Crystal; Case; Functional; Remark; Result
bare Ru(0001); "Ru atom (in C7H9Ru; bonded to 5 C, and to 3 Ru of the surface) of the adsorbed product of the step Ru(EtCp)2 → Ru(EtCp)* + EtCp*, coverage 0.99 per nm²"; r2SCAN+rVV10; the product may have lower forms; "distance from Ru to its nearest bonded C neighbour 2.26 angstrom; longest Ru–C bond length 2.31 angstrom; shortest bond length Ru-Ru (to the surface) 2.41 Å; longest bond length Ru-Ru (to the surface) 2.47 Å; height above the topmost non-hydrogen atom of the adsorbate-free surface 1.8 angstrom"
hydroxylated m-ZrO2(-111) at a bridging OH coverage of 4.5 nm⁻²; Ru atom (bonded to 10 C) of intact adsorbed Ru(EtCp)2, areal coverage of 0.75 per square nanometer; r2SCAN+rVV10; -; "distance from Ru to its nearest bonded C neighbour 2.16 angstrom; longest Ru–C bond length 2.19 angstrom; height above the topmost non-hydrogen atom of the adsorbate-free surface 3.3 angstrom"